Fe6 Ir1 Rh1 Ti8 [I4/mmm]
functional: PBEsol
E_form: -0.6 eV/atom

PtAg5 [C2/m]
functional: r2SCAN
E_form: 0.0 eV/atom

I2 K1 Tl1 [R3̄m]
functional: HSE06
E_form: -1.2 eV/atom

NaCrHfTe4 [Cm], spins ferromagnetic
functional: r2SCAN
E_form: -0.8 eV/atom

Ti3Pt2NiSi3 [P3m1]
functional: PET-OMat-S (machine-learned potential)
E_form: -0.9 eV/atom

Pt1 S4 W1 [P2/m]
functional: rev-vdW-DF2
E_form: -0.4 eV/atom

Al1 B3 N4 [Amm2]
functional: MS2
remark: doubtful: it includes the strain energy of another functional's geometry
E_form: -1.0 eV/atom

RhPS [Pmn21]
functional: PBEsol
E_form: -0.8 eV/atom

C₁₄H₂₄Sn₂ [C2/m]
functional: LDA
remark: doubtful: it includes the strain energy of another functional's geometry
E_form: 0.0 eV/atom

Cu1 F1 O1 [C2/m]
functional: PBEsol
E_form: -0.7 eV/atom

Ga1 I1 O6 Pb1 [P312]
functional: r2SCAN+rVV10
E_form: -1.3 eV/atom

Cd1 Se3 Sn2 [Immm]
functional: PBEsol
E_form: -0.4 eV/atom

Fe1 In5 Y1 [P4/mmm]
functional: PBEsol
E_form: -0.2 eV/atom

Ag12 Au1 Ga3 [Fmm2]
functional: HSE06
E_form: 0.0 eV/atom

Al3 As1 Ga2 Sb4 [Cm]
functional: r2SCAN
E_form: -0.3 eV/atom

TaPd3Si5 [Imm2]
functional: LAK
remark: doubtful: it includes the strain energy of another functional's geometry
E_form: 0.1 eV/atom

Ca5 Mg1 S1 Te5 [Cm]
functional: SCAN
remark: doubtful: it includes the strain energy of another functional's geometry
E_form: -1.7 eV/atom

Bi1 Hf1 Mg1 [P4/nmm]
functional: PET-OMat-S (machine-learned potential)
E_form: -0.2 eV/atom

Al2 S4 Sr1 [I422]
functional: HSE06
E_form: -1.6 eV/atom

Au1 Hf1 Zn4 [F4̄3m]
functional: PET-MAD-S 1.6 (machine-learned potential)
E_form: -0.1 eV/atom

O6 Sb1 Sr1 V1 [P1̄], P1̄ atomic arrangement with 67% mixed pairs
functional: r2SCAN
E_form: -2.4 eV/atom

Br5 Cl1 Ti2 [Amm2]
functional: r2SCAN+D3(BJ)
E_form: -1.7 eV/atom

Br3 Cl2 Ge1 I1 Rb2 [P1]
functional: optB88-vdW
remark: doubtful: it includes the strain energy of another functional's geometry
E_form: -1.4 eV/atom

Au2 Cr1 [I4/mmm]
functional: rev-vdW-DF2
remark: doubtful: it includes the strain energy of another functional's geometry
E_form: 0.1 eV/atom

Al1 Co2 Cu2 Ga1 Ru2 [P4mm]
functional: RPA@PBEsol
remark: doubtful: it includes the strain energy of another functional's geometry
E_form: 0.0 eV/atom

PdSnS [Pca21]
functional: WC
remark: doubtful: it includes the strain energy of another functional's geometry
E_form: -0.6 eV/atom

TaW3Cu2 [Cmmm]
functional: r2SCAN
E_form: 0.2 eV/atom

Ga6 Np1 [P4/mmm]
functional: LDA
E_form: 0.8 eV/atom

Hf5 S3 Zr1 [R3]
functional: MACE-MPA-0 (machine-learned potential)
E_form: -1.0 eV/atom

1T-TiSe₂ [P3̄m1]
functional: RPA@r2SCAN
E_form: -1.2 eV/atom

Al1 Ga2 N3 [C222₁]
functional: PBEsol
E_form: -0.9 eV/atom

IrNi2Cu2 [Imm2]
functional: r2SCAN
E_form: 0.1 eV/atom